{"formula": "Si: silicon with 3 Si removed, in charge state −1, structure f5e96e", "xc": "PBEsol", "ΔE vs. initial structure [eV]": -0.16}
{"formula": "MoS2: monolayer MoS2 with 1 H added and 3 Mo removed, structure f3eee1", "xc": "DFT (r2SCAN)", "ΔE vs. initial structure [eV]": -2.32}
{"formula": "Al2O3: α-Al2O3 with 1 O and 1 H added, in charge state −1, structure c92a01", "xc": "PBEsol", "ΔE vs. initial structure [eV]": -1.41}
{"formula": "HfO2: polar orthorhombic HfO2 with 1 La, 1 O and 1 Ta added, and 2 Hf removed, in charge state −2, structure 8b4c83", "xc": "PBEsol", "ΔE vs. initial structure [eV]": 0.02}
{"formula": "SiO2: α-quartz with 3 Ge and 1 O added, and 3 Si removed, in charge state −2, structure 1d9fc1", "xc": "PBEsol", "ΔE vs. initial structure [eV]": -1.23}